At the r2SCAN level, an In atom (bonded to 4 O; to 5 O without the defect; 2.17 Å from the defect) at an O vacancy (charge +2; the missing O was bonded to 1 In, 1 Ga and 1 Zn; nearest metals Zn at 1.9 Å, In at 2.2 Å, Ga at 2.5 Å, Ga at 3.2 Å and Ga at 3.3 Å) in amorphous InGaZnO4 with a low mass density of 4.75 g cm⁻³ (remark: not checked against measurements; a learned potential made the glass; without the cell's charged background, about 0.2 eV higher per unit of positive charge; with the core hole its sign may differ) shows an initial-state In 1s binding-energy shift (relative to its element's mean in the defect-free film) of 0.24 eV and an initial-state In 1s binding-energy shift (relative to the same atom without the defect) of 0.95 eV.